(Ca, Ge)-codoped w-AlN with Ca on 16.7% and Ge on 16.7% of cation sites, zero external stress, single Al32Ca8Ge8N48 SQS cell, lowest-lying free (unconstrained) switching path found, 48-f.u. cell by HSE06 on r2SCAN+rVV10 geometries -> theoretical band-gap energy (at the transition state) 2.94 eV
Al-substituted ZrO2 in the monoclinic P21/c structure (12.5% of cation sites, filled layer by layer in adjacent planes normal to the polar phase's c axis) with charge-balancing vacancies on 3.12% of the O sublattice, variable-cell relaxation to zero stress, Zr28Al4O62 supercell by HSE06 on r2SCAN+rVV10 geometries (remark: not checked against measurements; the monoclinic phase is strongly distorted) -> theoretical band-gap energy (counting any defect levels) 5.44 eV
perovskite BaZrO3 with 1 Na for Ba and 1 F for O in 8 formula units, lowest arrangement found, stress-free, space group Amm2 by HSE06 on r2SCAN+rVV10 geometries (remark: not checked against measurements) -> theoretical band-gap energy 4.81 eV
rock-salt AlN co-doped with 4.17 at.% Ca and 4.17 at.% Ge (cation basis), stress-free, Al44Ca2Ge2N48 SQS supercell, one configuration by DFT-PBEsol (remark: the same calculation in HSE06 missed its lab check) -> theoretical band-gap energy (counting any defect levels) 2.78 eV
NaTaO3 (perovskite), P21/c phase, (111) film, biaxial strain of 0% by HSE06 on r2SCAN+rVV10 geometries (remark: not checked against measurements; functionals give different space groups) -> theoretical band-gap energy 4.26 eV
monolayer of TiOI2 isostructural with NbOI2, structure relaxed starting from a polar configuration by PBEsol with spin-orbit coupling (remark: not checked against measurements; rough, as the gap is nearly or fully closed) -> theoretical band-gap energy 0.08 eV
monoclinic ZrO2, space group P21/c, with La on 12.5% and Mo on 6.25% of cation sites, stress-free, Zr26La4Mo2O64 SQS supercell, one configuration by DFT-PBEsol (remark: not checked against measurements; the monoclinic phase is strongly distorted) -> theoretical band-gap energy (counting any defect levels) 2.09 eV
CaTiO3 in the perovskite structure with 1 H_i and 1 Ti-site In per 8 f.u., lowest in energy of the arrangements tried, cell shape and volume relaxed, space group P1 by HSE06 on r2SCAN+rVV10 geometries (remark: not checked against measurements) -> theoretical band-gap energy 3.92 eV
ZrO2, polar orthorhombic Pca21 structure, O sublattice 1.56% vacant with no charge compensation, (111) film at -2% biaxial strain, Zr32O63 cell, lowest unconstrained path found for polarization reversal in 32 formula units by HSE06 on r2SCAN+rVV10 geometries -> theoretical band-gap energy (at the transition state) 2.54 eV
(Ca, Ti)-codoped w-AlN with Ca on 8.33% and Ti on 8.33% of cation sites, (0001) film, +2% biaxial strain, one Al40Ca4Ti4N48 SQS, lowest-barrier unconstrained switching path found, 48 f.u. by HSE06 on r2SCAN+rVV10 geometries -> theoretical band-gap energy (at the transition state) 2.98 eV
polar orthorhombic (Pca21) Hf0.75Zr0.25O2 with La on 12.5% of the cation sites and compensating vacancies on 3.12% of the O sites, all stresses relaxed to zero, one SQS model Hf21Zr7La4O62, homogeneous (not domain-wall) switching with polar and spacer layers swapped by HSE06 on r2SCAN+rVV10 geometries (remark: the band's highest image may be no saddle) -> theoretical band-gap energy (at the transition state) 4.89 eV
heterobilayer with GaS on top of polar CuGaP2Se6, commensurate √3×√3/1×1 stack, 30° relative rotation, matching strain applied to the polar layer, its dipole moment directed away from GaS, which faces its copper-free side by HSE06 on r2SCAN+rVV10 geometries (remark: not checked against measurements) -> theoretical band-gap energy 1.97 eV
polar orthorhombic (Pca21) HfO2 with Sr on 3.12% of the cation sites and Nb on 6.25% of the cation sites, stress-free, one quasi-random Hf29Nb2SrO64 cell, uniform polarization reversal through the tetragonal structure by HSE06 on r2SCAN+rVV10 geometries -> theoretical band-gap energy (at the transition state) 4.84 eV
polar orthorhombic (Pca21) ZrO2 with Tm on 6.25% of the cation sites and compensating vacancies on 1.56% of the O sites, stress-free, Zr30Tm2O63 SQS supercell, one configuration by DFT-HSE06 (remark: not checked against measurements; 4f levels left out) -> theoretical band-gap energy (counting any defect levels) 4.92 eV
antipolar orthorhombic (Pbca) Hf0.5Zr0.5O2 with Ba on 3.12% of the cation sites and compensating vacancies on 1.56% of the O sites, clamped to the polar phase's (111) plane at -3% biaxial strain, in its own lowest orientation, one quasi-random Zr16Hf15BaO63 cell by r2SCAN+rVV10 (remark: not checked against measurements) -> theoretical band-gap energy (counting any defect levels) 4.40 eV
Na/Nb co-doped CaTiO3 perovskite (1 Na replacing Ca and 1 Nb replacing Ti per 8 f.u.), SQS, no configurational averaging, zero stress, space group: P1 by HSE06 on r2SCAN+rVV10 geometries (remark: not checked against measurements) -> theoretical band-gap energy 3.97 eV
La-doped antipolar orthorhombic Pbca HfO2 with 6.25% La on the cation sites and 1.56% charge-compensating O vacancies on the O sites, epitaxially strained to the (001) plane of the polar phase at +3% biaxial strain, in its own lowest-energy orientation, single Hf30La2O63 SQS by r2SCAN+rVV10 (remark: not checked against measurements) -> theoretical band-gap energy (counting any defect levels) 4.51 eV
wurtzite AlN with Sr on 12.5% of the cation sites and Hf on 12.5% of the cation sites, stress-free, one quasi-random Al36Sr6Hf6N48 cell by DFT-r2SCAN (remark: the same calculation in HSE06 missed its lab check) -> theoretical band-gap energy (counting any defect levels) 1.78 eV
wurtzite AlN with Sr on 12.5% of the cation sites and Ti on 12.5% of the cation sites, stress-free, one quasi-random Al36Sr6Ti6N48 cell by HSE06 on r2SCAN+rVV10 geometries (remark: this method missed its lab check) -> theoretical band-gap energy (counting any defect levels) 2.00 eV
La/Mo co-doped tetragonal Hf0.5Zr0.5O2 (P42/nmc) with 12.5% La and 6.25% Mo on the cation sites, stress-free, Hf13Zr13La4Mo2O64 SQS supercell, one configuration by DFT-HSE06 (remark: not checked against measurements; the tetragonal cell is distorted, and is tetragonal only on average) -> theoretical band-gap energy (counting any defect levels) 3.93 eV
HfSSe on SnS2 with the Se plane at the interface (Se-Hf-S upward), AbC BcA stacking, stacking order: bottom → top, anions: uppercase, in-plane lattices: strained to match by HSE06 on r2SCAN+rVV10 geometries (remark: not checked against measurements) -> theoretical band-gap energy 1.33 eV
bilayer of boron phosphide on MoSSe (S-Mo-Se from the bottom) in AbA Bc stacking, stacking order: bottom → top, anions: uppercase, in-plane lattices: strained to match by HSE06 on r2SCAN+rVV10 geometries (remark: not checked against measurements) -> theoretical band-gap energy 1.32 eV
polar orthorhombic (Pca21) HfO2 with Y on 12.5% of the cation sites and compensating vacancies on 3.12% of the O sites, (001) film, -2% biaxial strain, one Hf28Y4O62 SQS, lowest-barrier unconstrained switching path found, 32 f.u. by HSE06 on r2SCAN+rVV10 geometries -> theoretical band-gap energy (at the transition state) 5.67 eV
anatase-type TiO2 containing 1 interstitial Li and 1 Ti-site Sc for every 16 formula units, zero-stress geometry, most favorable configuration found, SG Pmm2 by DD-PBE0 on r2SCAN+rVV10 geometries (remark: not checked against measurements) -> theoretical band-gap energy 3.48 eV